DFT results

Q: What does GGA-PBEsol give for KBeP [P63/mmc]?
A: The heat of formation is -0.42 eV/atom.

Q: What does r2SCAN+SOC give for tetragonal CS3Sc4 [I4/mmm, tetragonal]?
A: The volume is 16.6 Å3/atom.